{"compound": "CrTiCN", "space_group": "R3m", "system": "biaxial ε∥ = -1%, (0001) plane", "method": "GGA-PBEsol", "remark": "not the ground state", "perpendicular strain ε⊥ along the (0001) normal [%]": 0.607}
{"compound": "Pt2Si3", "space_group": "P63/mmc", "system": "+1.6% biaxial strain in the (0001) plane", "method": "GGA-PBE", "perpendicular strain ε⊥ along the (0001) normal [%]": -0.852}
{"compound": "CsTaS3", "space_group": "P63mc", "system": "biaxial ε∥ = -2%, (0001) plane", "method": "r²SCAN", "perpendicular strain ε⊥ along the (0001) normal [%]": 0.220}
{"compound": "GeSi5C5Sn", "space_group": "R3", "system": "biaxial ε∥ = -2%, (0001) plane", "method": "GGA-PBE", "perpendicular strain ε⊥ along the (0001) normal [%]": 0.424}